Task: estimate the rSCAN result for Ag3Sn2Sb in P4/mmm.
Answer: density of states within about 0.2 eV of the Fermi level 0.359 states/eV per atom

Q: What does r2SCAN give for Ta2Se3 in P2_1/m (+1.5% isotropic strain within the (001) plane)?
A: The density of states within about 0.2 eV of the Fermi level is 0.393 states/eV per atom, the energy relative to the unstrained cell is 2.901 meV/atom and the mean in-plane stress, positive in tension is 1.530 GPa.

Q: What does PBEsol give for Ba2Li6In in P-3m1 (uniaxial ε_[0001] = +3%, ε⊥ = 0) (remark: doubtful: the k-mesh, or the interpolation on it, may be too coarse)?
A: The density of states within about 0.2 eV of the Fermi level is 0.577 states/eV per atom, the energy relative to the unstrained cell is 1.319 meV/atom and the uniaxial stress, positive in tension is 0.632 GPa.

Q: What does PBEsol give for ScFeNiGe2 in I-4m2?
A: The density of states within about 0.2 eV of the Fermi level is 0.648 states/eV per atom.

Task: estimate the PBEsol result for Ca2Au4Zn3Ga in P-4m2 ([110] axis strained uniaxially by -4.5%).
Answer: density of states within about 0.2 eV of the Fermi level 0.406 states/eV per atom, energy relative to the unstrained cell 8.054 meV/atom and uniaxial stress, positive in tension -3.442 GPa

Task: estimate the r2SCAN result for CePtPO in P4/nmm (P = 16 GPa).
Answer: density of states within about 0.2 eV of the Fermi level 0.862 states/eV per atom

Task: estimate the HISS result for Sn3Ga in Pm-3m.
Answer: density of states within about 0.2 eV of the Fermi level 0.472 states/eV per atom, elastic constant C11 43.83 GPa, elastic constant C12 55.00 GPa and elastic constant C44 9.19 GPa

Q: What does r2SCAN give for Au4Zn in I4/mmm?
A: The density of states within about 0.2 eV of the Fermi level is 0.266 states/eV per atom.

Task: estimate the r2SCAN result for Y2ScIrGa3Sn2 in Amm2.
Answer: density of states within about 0.2 eV of the Fermi level 0.277 states/eV per atom

Task: estimate the r²SCAN+rVV10 result for Sn2TiSe6 in P-31m.
Answer: density of states within about 0.2 eV of the Fermi level 0.171 states/eV per atom

Q: What does LDA+SOC give for Re3Ir in Pm-3m (-2% isotropic strain within the (001) plane)?
A: The density of states within about 0.2 eV of the Fermi level is 0.719 states/eV per atom and the mean Fermi velocity is 5.392 10⁵ m/s.

Task: estimate the r2SCAN result for Ba3Ga2Ge2 in Immm (keeping the Ba3Al2Ge2 lattice).
Answer: density of states within about 0.2 eV of the Fermi level 0.333 states/eV per atom, shear modulus (Hill average) 23.06 GPa, Young's modulus (Hill average) 55.81 GPa, Poisson's ratio (Hill average) 0.210, longitudinal speed of sound in a polycrystal 3.494 km/s and transverse speed of sound in a polycrystal 2.116 km/s